DFT results

Crystal	Space group	Functional	E_form [eV/atom]
tetragonal AlIr4Fe2Mg	P4mm	r2SCAN meta-GGA	-0.47
monoclinic CdHoLiP2	P2/m	r2SCAN meta-GGA	-1.04